First-principles data

tetragonal scheelite bismuth vanadate
functional: r2SCAN meta-GGA
ρ: 7.06 g/cm3
energy relative to the most stable decomposition products: -62 meV atom⁻¹
cohesive energy: 5.17 eV atom⁻¹
expt.: BiVO4 (pucherite, Pbcn): density = 6.57 g/cm³ (calculated from X-ray cell)

tetragonal Fe2Si2Sr (I4/mmm)
functional: r2SCAN meta-GGA
ρ: 4.91 g/cm3
energy relative to the most stable decomposition products: 103 meV atom⁻¹
cohesive energy: 4.35 eV atom⁻¹
Fermi-level density of states: 0.42 per eV per atom